First-principles data

[r2SCAN] AgCuBrI (P3m1): lattice parameter a = 4.288 Å, c-axis lattice parameter = 7.193 Å, mass density = 5.483 g/cm3, average distance from each atom to its closest neighbor = 2.565 Å